First-principles data

Compound; Case; Method; Remark; Result
WCl5 adsorbed on hydroxylated bixbyite Y2O3(111) with 3.1 × 10¹⁴ bridging OH per cm²; associative (non-dissociative) adsorption at 0.52 nm⁻²; HSE06-D3//r2SCAN+rVV10; "not checked against measurements; at best metastable, as a reacted form is lower in r2SCAN+rVV10; a bond of the surface opens"; adsorption energy, defined as E(adsorbate/surface) − E(surface) − E(free adsorbate) -4.45 eV
Ru(acac)2(CO)2 adsorbed on Ru(0001) precovered with 4.4 C2H5 per nm²; 1.59 nm² cell, acac: acetylacetonate; rev-vdW-DF2; "this method missed its lab check on clean surfaces; the layer rearranges into a higher form than its reference, and a lower one may exist; the search may have missed a lower arrangement of the layer"; "energy of adsorption (negative = exothermic) -1.41 eV; ΔE_ads relative to the clean surface (positive = weaker adsorption) 1.47 eV"
CH3(ads) on Mo(321) with an initial acetylacetonate coverage of 1.8 per nm²; 1.67 nm² cell, acac: acetylacetonate; rev-vdW-DF2; "this method missed its lab check on clean surfaces; the layer has a lower arrangement that the search missed"; energy of adsorption (negative = exothermic) -2.80 eV
Cu(P(CH3)3)(acac) adsorbed on Al-terminated θ-CuAl2(001) precovered with 21.9 Cu per nm²; 1.83 nm² cell, acac: acetylacetonate; RPBE//rev-vdW-DF2; "the same calculation in rev-vdW-DF2 missed its lab check on clean surfaces; the surface itself rearranges; a bond is so stretched that an adsorbate may be little more than its pieces; the layer rearranges into a lower form than its reference; an adsorbed state may be short-lived; it may split as it lands; the layer is metastable"; energy of adsorption (negative = exothermic) -0.53 eV
I* on Si-terminated tetragonal WSi2(112) with additional Si preadsorbed at a coverage of 14.5 nm⁻²; simulation cell of 1.24 nm² in the surface plane; rev-vdW-DF2; "this method missed its lab check on clean surfaces; the search may have missed a lower arrangement of the layer"; "energy of adsorption (negative = exothermic) -2.78 eV; ΔE_ads relative to the clean surface (positive = weaker adsorption) -0.03 eV"
adsorbed (CH3)3CNH2 on Ir(111) with preadsorbed PF3 at 2.9 per nm²; simulation cell of 1.03 nm² in the surface plane; rev-vdW-DF2; this method missed its lab check on clean surfaces; "energy of adsorption (negative = exothermic) -1.69 eV; ΔE_ads relative to the clean surface (positive = weaker adsorption) -0.12 eV"
hexafluorobutadiene adsorbed on Si(111), with one Cl on each top Si atom; associative (non-dissociative) adsorption at 0.87 nm⁻²; ωB97M-V//r2SCAN+rVV10; not checked against measurements; adsorption energy, defined as E(adsorbate/surface) − E(surface) − E(free adsorbate) -0.33 eV
CH3CH2I on Cl/Rh(111) at an Cl precoverage of 6.0 atoms/nm²; simulation cell of 1.01 nm² in the surface plane; r2SCAN+rVV10//rev-vdW-DF2; "the same calculation in rev-vdW-DF2 missed its lab check on clean surfaces; the slab's lower magnetic state isn't used"; "energy of adsorption (negative = exothermic) -1.23 eV; ΔE_ads relative to the clean surface (positive = weaker adsorption) 0.34 eV"
AlH(CH3)2 on Al/Ni-terminated NiAl(110) with preadsorbed Cp (2.4 nm⁻²); simulation cell of 1.64 nm² in the surface plane; optB88-vdW//rev-vdW-DF2; "the same calculation in rev-vdW-DF2 missed its lab check on clean surfaces; the layer rearranges into a higher form than its reference, and a lower one may exist; the search may have missed a lower arrangement of the layer"; energy of adsorption (negative = exothermic) -1.74 eV
Co(tmeda)Cl2 adsorbed on Co/Si-terminated CoSi(100) precovered with 10.2 H per nm²; 1.56 nm² cell, tmeda: tetramethylethylenediamine; RPBE//rev-vdW-DF2; the same calculation in rev-vdW-DF2 missed its lab check on clean surfaces; "energy of adsorption (negative = exothermic) 1.46 eV; ΔE_ads relative to the clean surface (positive = weaker adsorption) 2.60 eV"
SiBr3N(CH3)2 adsorbed on Si/Ti-terminated C54-TiSi2(131) (axes a < b < c); -; r2SCAN+rVV10//rev-vdW-DF2; "the same calculation in rev-vdW-DF2 missed its lab check; some starts fell apart, so it may be short-lived"; "energy of adsorption (negative = exothermic) -1.39 eV; formation energy referenced to gas-phase CH4, NH3, SiH4, HBr and H2 -2.24 eV"
CH3 on the Al/Sc-terminated (111) surface of Al3Sc at an initial N(CH3)2 coverage of 4.3 nm⁻²; simulation cell of 1.16 nm² in the surface plane; rev-vdW-DF2; this method missed its lab check on clean surfaces; "energy of adsorption (negative = exothermic) -1.82 eV; ΔE_ads relative to the clean surface (positive = weaker adsorption) 0.35 eV"
SiH3CH3 on Ni/Si-terminated NiSi(111) with 2.6 preadsorbed Si atoms per nm²; simulation cell of 1.16 nm² in the surface plane; rev-vdW-DF2; this method missed its lab check on clean surfaces; "energy of adsorption (negative = exothermic) -0.31 eV; ΔE_ads relative to the clean surface (positive = weaker adsorption) 0.06 eV"
Ti(OiPr)4 adsorbed on hydroxylated bixbyite In2O3(111), with 3.4 bridging OH per nm²; coverage 0.56 per nm², intact; HSE06-D3//r2SCAN+rVV10; not checked against measurements; adsorption energy, defined as E(adsorbate/surface) − E(surface) − E(free adsorbate) -2.49 eV
PH3 adsorbed on bare β-Si3N4(10-10); coverage 0.76 per nm², intact; ωB97M-V//r2SCAN+rVV10; not checked against measurements; adsorption energy, defined as E(adsorbate/surface) − E(surface) − E(free adsorbate) -1.23 eV
C2H6 on a ScSi(010) surface terminated by both Sc and Si atoms (indexed with c < a < b); -; optB88-vdW//rev-vdW-DF2; the same calculation in rev-vdW-DF2 missed its lab check; "energy of adsorption (negative = exothermic) -0.41 eV; formation energy relative to CH4(g) and H2(g) 0.30 eV"
CO adsorbed on bare amorphous Al2O3; coverage 0.90 per nm², intact; HSE06-D3//r2SCAN+rVV10; "not checked against measurements; one small patch, and a learned potential made the glass"; adsorption energy, defined as E(adsorbate/surface) − E(surface) − E(free adsorbate) -0.60 eV
adsorbed SiCl4 on the silicon-terminated (10-12) surface of NbSi2 already bearing 6.5 CH3 per square nanometer; simulation cell of 1.53 nm² in the surface plane; RPBE//rev-vdW-DF2; "the same calculation in rev-vdW-DF2 missed its lab check on clean surfaces; the surface itself rearranges; may include a further rebuilding of the surface"; "energy of adsorption (negative = exothermic) 0.21 eV; ΔE_ads relative to the clean surface (positive = weaker adsorption) -0.01 eV"
GaMe3 adsorbed on AlN(10-10), with one F on each top Al and one H on each top N; coverage 1.08 per nm², intact; rev-vdW-DF2//r2SCAN+rVV10; not checked against measurements; adsorption energy, defined as E(adsorbate/surface) − E(surface) − E(free adsorbate) -0.57 eV
Co(CO)4 adsorbed on Al/Co-terminated CoAl(110) precovered with 14.3 Al per nm²; 0.91 nm² cell; rev-vdW-DF2; this method missed its lab check on clean surfaces; energy of adsorption (negative = exothermic) -2.50 eV
HI* on CsCl-structured RuSi(110), Ru/Si-terminated, precovered with 5.1 I nm⁻²; simulation cell of 0.97 nm² in the surface plane; r2SCAN+rVV10//rev-vdW-DF2; the same calculation in rev-vdW-DF2 missed its lab check on clean surfaces; "energy of adsorption (negative = exothermic) -0.52 eV; ΔE_ads relative to the clean surface (positive = weaker adsorption) 0.13 eV"
C2H6 adsorbed on aminated monoclinic HfO2(001), with 3.8 bridging NH2 and 3.8 bridging OH per nm²; coverage 0.95 per nm², intact; r2SCAN+rVV10; "not checked against measurements; the surface is metastable, as it has a lower form"; adsorption energy, defined as E(adsorbate/surface) − E(surface) − E(free adsorbate) -0.33 eV
SiH2Cl2 adsorbed on GaN(0001), with three Cl for every four top Ga atoms; coverage 0.95 per nm², intact; r2SCAN+rVV10; "not checked against measurements; the slab has an unscreened polarization field"; adsorption energy, defined as E(adsorbate/surface) − E(surface) − E(free adsorbate) -0.29 eV
W(CO)6 on hydroxylated β-Ga2O3(010) with 5.8 μ1-OH and 5.8 bridging OH per nm²; associative (non-dissociative) adsorption at 0.73 nm⁻²; rev-vdW-DF2//r2SCAN+rVV10; not checked against measurements; adsorption energy, defined as E(adsorbate/surface) − E(surface) − E(free adsorbate) -0.53 eV
Zr(NEtMe)4 adsorbed on bare TiN(111), ending in Ti; associative (non-dissociative) adsorption at 0.68 nm⁻²; rev-vdW-DF2; "the same calculation in r2SCAN+rVV10 missed its lab check; may include a change of the slab's magnetic state; at best metastable, as a reacted form is lower in r2SCAN+rVV10"; adsorption energy, defined as E(adsorbate/surface) − E(surface) − E(free adsorbate) -3.41 eV
adsorbed AlCl3 on the aluminum-terminated (110) surface of Al3Ti already bearing 3.6 CH3CH(CH3)O per square nanometer; simulation cell of 1.4 nm² in the surface plane; rev-vdW-DF2; "this method missed its lab check on clean surfaces; the layer rearranges into a higher form than its reference, and a lower one may exist; an adsorbed state may be short-lived"; "energy of adsorption (negative = exothermic) -1.93 eV; ΔE_ads relative to the clean surface (positive = weaker adsorption) 0.13 eV"
atomic F adsorbed on Al/Rh-terminated RhAl(110) precovered with 7.9 C per nm²; 1.01 nm² cell; RPBE//rev-vdW-DF2; "the same calculation in rev-vdW-DF2 missed its lab check on clean surfaces; the surface itself rearranges; the layer rearranges into a higher form than its reference, and a lower one may exist; an adsorbed state may be short-lived; the layer has a lower arrangement that the search missed; may include a further rebuilding of the surface; the layer is metastable"; "energy of adsorption (negative = exothermic) -5.54 eV; ΔE_ads relative to the clean surface (positive = weaker adsorption) -1.24 eV"
AlH3(N(CH3)3) surface species on Al-terminated Ni2Al3(10-11); -; RPBE//rev-vdW-DF2; the same calculation in rev-vdW-DF2 missed its lab check; "energy of adsorption (negative = exothermic) -1.30 eV; formation energy relative to Al(s), CH4(g), NH3(g) and H2(g) 2.07 eV"
SiCl4 adsorbed on Si-terminated IrSi(011) (axes b < a < c) precovered with 5.1 F per nm²; 1.57 nm² cell; r2SCAN+rVV10//rev-vdW-DF2; the same calculation in rev-vdW-DF2 missed its lab check on clean surfaces; "energy of adsorption (negative = exothermic) -0.56 eV; ΔE_ads relative to the clean surface (positive = weaker adsorption) -0.04 eV"
adsorbed AlCl3 on the aluminum-terminated (100) surface of RuAl already bearing 1.9 PF3 per square nanometer; simulation cell of 1.07 nm² in the surface plane; r2SCAN+rVV10//rev-vdW-DF2; the same calculation in rev-vdW-DF2 missed its lab check on clean surfaces; "energy of adsorption (negative = exothermic) -2.65 eV; ΔE_ads relative to the clean surface (positive = weaker adsorption) 0.00 eV"
InMe3 adsorbed on fluorinated MgO(111), with 13.1 bridging F per nm²; associative (non-dissociative) adsorption at 1.09 nm⁻²; ωB97M-V//r2SCAN+rVV10; not checked against measurements; adsorption energy, defined as E(adsorbate/surface) − E(surface) − E(free adsorbate) -0.47 eV
ZrCl4 adsorbed on InP(100)-(2×2), ending in P dimers with one H each; coverage 0.72 per nm², intact; RPBE-D3//r2SCAN+rVV10; not checked against measurements; adsorption energy, defined as E(adsorbate/surface) − E(surface) − E(free adsorbate) -1.14 eV